Computed values

## InAl₃Ag₄Sc₄ (Imm2)
OFR2 results
remark: doubtful: it includes the strain energy of another functional's geometry
mixing enthalpy with respect to P6̄m2 ScAgIn and P6̄m2 ScAgAl: 2.903 meV per atom